Computed values

| Formula | Space group | Functional | Finite-temperature volume V at 300 K (MLIP, vibrations included) [Å³/atom] |
|---|---|---|---|
| LiBeTiF7 | R3 | a learned potential, at 300 K with vibrations, on a structure that the potential relaxed and DFT didn't | 15.35 |
| Ni11Ir | P4/mmm, tetragonal | a learned potential, at 300 K with vibrations, on a structure that the potential relaxed and DFT didn't | 11.15 |
| MnAl2O5 | Cmcm, orthorhombic | a learned potential, at 300 K with vibrations, on a structure that the potential relaxed and DFT didn't | 9.80 |
| GaAl2V3O12 | C2, monoclinic | a learned potential, at 300 K with vibrations, on a structure that the potential relaxed and DFT didn't | 15.20 |
| beta-Ge3N4 | P63/m, hexagonal | a learned potential, at 300 K with vibrations, on a structure that the potential relaxed and DFT didn't | 12.29 |
| Ti3V2MoB12 | P6/mmm, hexagonal | a learned potential, at 300 K with vibrations, on a structure that the potential relaxed and DFT didn't | 8.36 |
| Ag2ZnIn | Pmmn | a learned potential, at 300 K with vibrations, on a structure that the potential relaxed and DFT didn't | 17.75 |
| In5Al7O18 | P-31m, trigonal | a learned potential, at 300 K with vibrations, on a structure that the potential relaxed and DFT didn't | 10.46 |